First-principles data

Calculations on K2Cu11S7 (No. 5) with DFT-r2SCAN yield a density of 4.83 g/cm³, a cohesive energy of 3.66 eV/atom and a states at Fermi level of 0.237 per eV per atom.